Calculated properties

1. h-BN [P63/mmc], Al on B's site next to C on B's site, at the measured lattice, charge 0, spin 1/2, about C1 symmetry, nucleus: N with 1 C at 1.43 Å and 2 B at 1.45 to 1.49 Å, 1.43 Å from the atom with the most spin: r²SCAN on HSE06 geometries quadrupole coupling eQVzz/h of ¹⁴N 2.47 MHz, net spin on the atom (in its Voronoi cell) 0.016 electrons
2. wurtzite AlN [P63mc], C on N's site next to Zr on Al's site, charge -1, spin 1/2, about Cs symmetry, nucleus: N with 3 Al at 1.84 to 1.88 Å and 1 Zr at 2.09 Å, 2.09 Å from the atom with the most spin, mean of 2 alike: PBEsol on HSE06 geometries quadrupole coupling eQVzz/h of ¹⁴N -0.91 MHz, net spin on the atom (in its Voronoi cell) 0.040 electrons
3. wurtzite GaN [P63mc], Fe on Ga's site next to Mg on Ga's site, charge 0, spin 2, about Cs symmetry, nucleus: N with 1 Fe at 1.93 Å and 3 Ga at 1.96 to 1.98 Å, 1.93 Å from the atom with the most spin: hybrid DFT (HSE06) (remark: the sign means little, as η is near 1) quadrupole coupling eQVzz/h of ¹⁴N -0.70 MHz, field-gradient asymmetry η 0.90